DFT-r2SCAN gives interstitial P in Ni3Al [Pm-3m] (most stable site, P next to 6 Ni) (remark: run without spin, though r2SCAN would give the crystal moments) a shortest phosphorus-nickel distance of 2.02 angstrom and a distance from P to the nearest ideal Ni lattice site of 1.76 angstrom.